Calculated properties

We ran r²SCAN+rVV10 on the 180° domain wall on (10-10) in wurtzite AgI (the zigzag inversion boundary IDB*, at -3% biaxial strain across the polar axis) and found that its average silver bond length within a domain is 2.808 Å and its avg. Ag bond length, DW region is 2.877 Å.